Computed values

When the Langmuir–Hinshelwood step MoO2Cl2* + BH2* → MoO2Cl* + BH2Cl* on Mo(111) is calculated with harmonic transition-state theory on RPBE//rev-vdW-DF2 (remark: the saddle has no imaginary mode on a rigid slab; the barrier may be too low, as DFT didn't follow the whole path; the saddle is mainly another motion than the bond's breaking), the log10 of the forward rate constant in s⁻¹ at 200 °C, per site at unit coverages is -2.6, the log10 of the forward rate constant in s⁻¹ at 300 °C, per site at unit coverages is 0.2, the log10 of the forward rate constant in s⁻¹ at 400 °C, per site at unit coverages is 2.2 and the log10 k_b (s⁻¹ per site, unit coverages) at 300 °C is 3.0. When the reaction BHOH* → BH* + OH* on Ru(0001) is calculated with harmonic transition-state theory on optB88-vdW//rev-vdW-DF2 (remark: the same calculation in rev-vdW-DF2 missed its lab check on barriers; a bond is so stretched that an adsorbate may be little more than its pieces), the log10 of the rate constant of the forward reaction in s⁻¹ at 200 °C is -5.5, the log10 of the rate constant of the forward reaction in s⁻¹ at 300 °C is -2.4 and the log10 of the rate constant of the forward reaction in s⁻¹ at 400 °C is -0.3.